compound & case & functional & minimum Ru-Ru bond length between adsorbate and surface [Å] & nearest-neighbour Cl_ads–Ru_surf distance [Å] & longest Ru-Cl bond length in the adsorbate [Å] \\
\hline
RuCl4 on CH3-precovered Ru(0001) (5.9 CH3/nm²) & surface cell area 1.02 nm² & rev-vdW-DF2 & 2.50 & 2.38 & 2.65 \\